{"compound": "MgS", "space_group": "No. 186", "method": "LAK", "directionally averaged hole effective mass (harmonic mean) [m_0]": 0.871}
{"compound": "tridymite-type AlPO₄", "space_group": "No. 186", "system": "-2.4% isotropic strain within the (0001) plane", "method": "PBE+D4", "directionally averaged hole effective mass (harmonic mean) [m_0]": 1.564, "E_strain [meV/atom]": 13.00, "average in-plane stress (σxx + σyy)/2 (tensile > 0) [GPa]": -4.865}
{"compound": "SnHgZnTe₃", "space_group": "No. 8", "method": "r²SCAN+rVV10", "directionally averaged hole effective mass (harmonic mean) [m_0]": 0.545}
{"compound": "GaAlSb₂", "space_group": "No. 8", "system": "under uniaxial strain of +0.8% in the [001] direction", "method": "DFT (LDA)", "remark": "doubtful: the gap is so narrow that the bands may be inverted", "directionally averaged hole effective mass (harmonic mean) [m_0]": 0.115}
{"compound": "half-Heusler LiZnP", "system": "-1% isotropic strain within the (001) plane", "method": "DFT (PBEsol)", "directionally averaged hole effective mass (harmonic mean) [m_0]": 0.220, "E_strain [meV/atom]": 1.600, "average in-plane stress (σxx + σyy)/2 (tensile > 0) [GPa]": -1.573}
{"compound": "Y₆ScGaN₈", "space_group": "No. 10", "method": "DFT (PBEsol)", "remark": "doubtful: the gap is so narrow that the bands may be inverted", "directionally averaged hole effective mass (harmonic mean) [m_0]": 0.363}
{"compound": "Sr₂CrMoO₈", "space_group": "No. 119", "method": "DFT (r2SCAN)", "remark": "doubtful", "directionally averaged hole effective mass (harmonic mean) [m_0]": 7.636}
{"compound": "HfZr₂O₆", "space_group": "No. 139", "method": "DFT (PBEsol)", "remark": "doubtful", "directionally averaged hole effective mass (harmonic mean) [m_0]": 0.707}
{"compound": "Cu₃TaAs₂I₂", "space_group": "No. 35", "system": "+0.75% isotropic strain within the (010) plane", "method": "DFT (PBEsol)", "directionally averaged hole effective mass (harmonic mean) [m_0]": 0.419, "E_strain [meV/atom]": 0.577, "average in-plane stress (σxx + σyy)/2 (tensile > 0) [GPa]": 0.568}
{"compound": "Sn4SSe3", "space_group": "Pm", "method": "rev-vdW-DF2", "remark": "doubtful", "directionally averaged hole effective mass (harmonic mean) [m_0]": 0.394}
{"compound": "ZrTi3O8", "space_group": "C222", "system": "+1.2% shear strain between [100] and [010]", "method": "DFT (r2SCAN)", "remark": "doubtful: the cells may differ in a second way, such as a distortion that only some of them made, so their differences needn't come from the stated change", "directionally averaged hole effective mass (harmonic mean) [m_0]": 2.590}
{"compound": "hexagonal CsMgCl₃", "space_group": "No. 194", "system": "(0001) biaxial strain, ε∥ = +1%, ε⊥ = 0", "method": "DFT (r2SCAN)", "directionally averaged hole effective mass (harmonic mean) [m_0]": 2.455}
{"compound": "LiSe₂NbO₇", "space_group": "No. 63", "method": "PBE+D3(BJ)", "directionally averaged hole effective mass (harmonic mean) [m_0]": 1.107}
{"compound": "spinel MgGa₂O₄", "space_group": "No. 227", "system": "-3% isotropic strain within the (001) plane", "method": "mBJ", "remark": "doubtful", "directionally averaged hole effective mass (harmonic mean) [m_0]": 1.701}
{"compound": "HfTiO4", "space_group": "Pc", "method": "DFT (PBEsol)", "remark": "doubtful", "directionally averaged hole effective mass (harmonic mean) [m_0]": 2.635}
{"compound": "In₂ClI", "space_group": "No. 38", "method": "DFT (LDA)", "directionally averaged hole effective mass (harmonic mean) [m_0]": 0.221}
{"compound": "SnGeBi₄Se₈", "system": "two-dimensional (2D) nanosheet", "method": "DFT (PBEsol)", "directionally averaged hole effective mass (harmonic mean) [m_0]": 0.469}
{"compound": "W₄S₅Se₃", "space_group": "No. 6", "system": "(001) biaxial strain, ε∥ = +1%, ε⊥ = 0", "method": "PBE+D3(BJ)", "directionally averaged hole effective mass (harmonic mean) [m_0]": 0.678, "E_strain [meV/atom]": 2.963, "average in-plane stress (σxx + σyy)/2 (tensile > 0) [GPa]": 2.677}
{"compound": "VMnP2S6", "space_group": "C2", "method": "rVV10", "remark": "doubtful", "directionally averaged hole effective mass (harmonic mean) [m_0]": 2.605}
{"compound": "Ga2AlP3", "space_group": "P3m1", "method": "DFT (PBE)", "directionally averaged hole effective mass (harmonic mean) [m_0]": 0.293}
{"compound": "CsReS₄", "space_group": "No. 141", "method": "DFT (PBE)", "directionally averaged hole effective mass (harmonic mean) [m_0]": 1.103}
{"compound": "ZnBi₂SnO₆", "space_group": "No. 146", "method": "DFT (PBEsol)", "directionally averaged hole effective mass (harmonic mean) [m_0]": 2.056, "modulus of rigidity (Hill average) [GPa]": 31.47, "VRH-averaged elastic modulus E [GPa]": 85.69, "C11 [GPa]": 195.1, "C12 [GPa]": 126.1}
{"compound": "h-BN", "space_group": "No. 194", "method": "r²SCAN+rVV10", "remark": "doubtful", "directionally averaged hole effective mass (harmonic mean) [m_0]": 1.006}
{"compound": "GeTiO3", "space_group": "Pm-3m", "method": "revPBE", "remark": "doubtful", "directionally averaged hole effective mass (harmonic mean) [m_0]": 1.495}